Computed values

1. orthorhombic C1 N4 Si2 in Aea2, sulfur atom occupying a nitrogen lattice site, at the 8b Wyckoff position with 1 C nearest neighbours, average distance 1.21 Å: DFT-r2SCAN nearest-neighbour S–C distance, charge state -1 1.81 Å, Δr(S) from the lattice site, q = -1 0.43 Å